Calculated properties

| Formula | Case | Theory | Remark | log10 k_HPL at 100 °C (k in cm³/molecule/s) | log10 k_HPL at 200 °C (k in cm³/molecule/s) | log10 k_HPL at 300 °C (k in cm³/molecule/s) | log10 k_HPL at 400 °C (k in cm³/molecule/s) |
|---|---|---|---|---|---|---|---|
| gas-phase ligand exchange Ni(CH2CHCH2)Cp + Al(CH3)3 → Ni(CH2CHCH2)(CH3) + Al(CH3)2Cp | - | transition-state theory with Eckart tunneling on PW6B95-D3(BJ)//ωB97X-D3(BJ) | not checked against measurements; in ωB97M-V at 300 °C it's limited by the products' separation, so only an upper bound | -26.5 | -22.5 | -20.0 | -18.6 |
| gas-phase addition pathway from MoO2I2 + N2H4 to MoO(NH2NH)(OH)I2 | - | transition-state theory with Eckart tunneling on CCSD(T)//ωB97X-D3(BJ) | not checked against measurements; may be far slower at low pressure; its basis overbinds saddles with such heavy atoms, so the barrier is probably too low | -22.9 | -21.4 | -20.3 | -19.5 |
| gas-phase protolysis Ir(acac)(CO)2 + HN(CH3)2 → Ir(N(CH3)2)(CO)2 + Hacac | Hacac: acetylacetone (enol), acac: acetylacetonate | transition-state theory with Eckart tunneling on r2SCAN-D4//ωB97X-D3(BJ) | the same calculation in ωB97M-V missed its lab check on rates; a lower saddle may exist | -26.3 | -23.9 | -22.2 | -21.1 |
| gas-phase oxidative-addition pathway from Ru(CH2CHCHCH2)(CO)2 + Si2H6 to Ru(CH2CHCHCH2)(SiH3)2(CO)2 | - | transition-state theory with Eckart tunneling on ωB97M-V//ωB97X-D3(BJ) | this method missed its lab check on rates; overstated, as the saddle lies below the reactants; may be far slower at low pressure | -12.6 | -13.2 | -13.5 | -13.7 |
| gas-phase proton-transfer reaction GaF3 + HCOOH → Ga(HCOO)F2 + HF | - | transition-state theory with Eckart tunneling on PW6B95-D3(BJ)//ωB97X-D3(BJ) | the same calculation in ωB97M-V missed its lab check on rates; in ωB97M-V at 300 °C it's limited by collisions, so only an upper bound; overstated, as the saddle lies below the reactants | -9.4 | -9.4 | -9.5 | -9.8 |
| gas-phase reaction MoOF4 + Si(OH)2(OSiH3)2 → MoO(OSi(OH)(OSiH3)2)F3 + HF | second reactant: a molecular model of a geminal silanol; surface modeled: silica | transition-state theory with Eckart tunneling on PW6B95-D3(BJ)//ωB97X-D3(BJ) (ωB97X-V for some structures) | not checked against measurements | -17.0 | -16.8 | -16.6 | -16.5 |
| gas-phase insertion MoH2Cp2 + SiCl2 → MoH(SiHCl2)Cp2 | - | transition-state theory with Eckart tunneling on ωB97M-V//ωB97X-D3(BJ) | this method missed its lab check on rates; part of the path wasn't followed, so the barrier may be higher; may be far slower at low pressure | -18.1 | -17.4 | -16.9 | -16.6 |
| gas-phase ligand exchange Nb((CH3)3CN)(N(CH3)2)3 + SiH2Cl2 → Nb((CH3)3CN)(N(CH3)2)2Cl + SiH2ClN(CH3)2 | - | transition-state theory with Eckart tunneling on PBE0-D3(BJ)//ωB97X-D3(BJ) | not checked against measurements; overstated, as the saddle lies below the reactants | -16.7 | -16.6 | -16.5 | -16.4 |